RPBE predicts that the B impurity in a Σ3(110) twist boundary of BCC Mo (1.19 solute atoms per nm²) (remark: the same calculation in r2SCAN missed its lab check) has an E_seg at the most stable site (reference: most stable site in bulk Mo, negative = bound) of -1.17 eV.